[r²SCAN with spin–orbit coupling] BaLa₂MgO₅ [Immm], electrons: S at carrier concentration 1e+18 cm⁻³ and T = 300 K = -493 uV/K, S at carrier concentration 1e+19 cm⁻³ and T = 300 K = -298 uV/K, S at carrier concentration 1e+20 cm⁻³ and T = 300 K = -128 uV/K, S at carrier concentration 1e+21 cm⁻³ and T = 300 K = -40 uV/K
[r²SCAN+U] hexagonal FeInO₃: 1D u_rms(Fe) at 298 K = 0.064 Å, 1D u_rms(In) at 298 K = 0.067 Å, 1D u_rms(O) at 298 K = 0.074 Å
[r²SCAN+rVV10 and r²SCAN] Bi₄Se₃S₃ [Pmc2₁]: elastic stiffness C44 = 23.8 GPa, elastic stiffness C55 = 5.4 GPa, elastic stiffness C66 = 33.3 GPa
[r²SCAN+rVV10] BaCaAs₂ [P6̄m2]: hull distance = 2 meV atom⁻¹, cohesive energy (E_coh) = 3.94 eV atom⁻¹, crystal density = 4.37 g cm⁻³
[r²SCAN with spin–orbit coupling] Sr₂GeF₈ [C2/m], holes: S at carrier concentration 1e+18 cm⁻³ and T = 900 K = 824 uV/K, S at carrier concentration 1e+19 cm⁻³ and T = 900 K = 626 uV/K, S at carrier concentration 1e+20 cm⁻³ and T = 900 K = 428 uV/K, S at carrier concentration 1e+21 cm⁻³ and T = 900 K = 232 uV/K
[r²SCAN+U] MnGeTeO₆ [P3̄1c], T = 600 K: median speed of heat-carrying phonons along the lowest-κ direction = 2.1 km/s, median τ of heat-carrying phonons along the direction of lowest κ = 6.4 ps
[r²SCAN+rVV10] ZnIn₂Se₂S₂ [P1], T = 600 K: phonon frequency below which 50% of the heat is carried for a grain size of 100 nm = 41 cm⁻¹, phonon frequency below which 90% of the heat is carried for a grain size of 100 nm = 71 cm⁻¹
[r²SCAN with spin–orbit coupling] HgCdTe₂ [I4̄2d] (remark: The undoped crystal's own electrons and holes change the coefficient by 10 μV/K or more up to 10¹⁸ per cm³ at 300 K, up to 10¹⁹ at 600 K and up to 10¹⁹ at 900 K, and the second set's often at heavier doping and lower temperature too. Those values, of which some even have their sign reversed, hang on the gap, and on giving electrons and holes the same relaxation time. r2SCAN usually makes a gap too narrow. HSE06 gives these bands a gap of 0.48 eV): thermopower S (undoped, T = 300 K) = -168 uV/K, thermopower S (undoped, T = 600 K) = -107 uV/K, thermopower S (undoped, T = 900 K) = -87 uV/K
[DFT (r2SCAN)] YCu7O12 [Im-3] (remark: without LO-TO splitting): highest-frequency Γ mode without LO–TO splitting = 632 cm⁻¹
[DFT (r2SCAN)] LiAlSi₂O₆ [C2/c]: hull distance = 7 meV atom⁻¹, cohesive energy (E_coh) = 6.18 eV atom⁻¹, crystal density = 3.17 g cm⁻³ [observed: density = 3.18 g/cm³ (spodumene, specific gravity)]
[HSE06 with spin–orbit coupling] AgVF₆ [P4₂/mcm], holes: maximum power factor divided by relaxation time at 300 K = 12 ×10¹⁰ W/(m K² s), maximum power factor divided by relaxation time at 600 K = 12 ×10¹⁰ W/(m K² s), maximum power factor divided by relaxation time at 900 K = 10 ×10¹⁰ W/(m K² s)
[DFT (r2SCAN)] AgZn2GaS4 [I-42m]: ν of the strongest IR band = 287 cm⁻¹, absolute infrared intensity of the most intense band = 851 km/mol, total integrated IR intensity = 2165 km/mol, highest infrared-active longitudinal optical mode frequency = 387 cm⁻¹